LDA gives SnIn2Rh2 (space group P-3m1, #164) (under biaxial strain of +1.5% in the (0001) plane) a N(E) within ~0.2 eV of E_F of 0.496 states/eV per atom. vdW-DF gives GaAuTiSc (space group P4mm, #99) a N(E) within ~0.2 eV of E_F of 1.013 states/eV per atom and an average Fermi velocity of 2.597 10⁵ m/s. LDA gives AlIn3N3As (space group Pm, #6) a N(E) within ~0.2 eV of E_F of 0.172 states/eV per atom. MS-B86bl gives Au2Pd3Ca (space group P6/mmm, #191) a N(E) within ~0.2 eV of E_F of 0.538 states/eV per atom. MS-B86bl predicts that Nb4Ta3 (space group I4/mmm, #139) (under biaxial strain of -2.4% in the (001) plane) has a N(E) within ~0.2 eV of E_F of 1.408 states/eV per atom, an E(ε) − E(0) of 15.76 meV/atom and a ⟨σ_∥⟩ (tension positive) of -6.571 GPa. LDA (VWN) gives CuZr4Hf (space group P4/mmm, #123) (with the lattice vectors of HfZr4Ag) a N(E) within ~0.2 eV of E_F of 1.229 states/eV per atom. PBEsol+SOC predicts that NbTaSiC3 (space group P3m1, #156) (with the lattice vectors of TaCrSiC3) has a N(E) within ~0.2 eV of E_F of 0.434 states/eV per atom. HSE06 predicts that In3HgBa (space group I-4m2, #119) has a N(E) within ~0.2 eV of E_F of 0.315 states/eV per atom.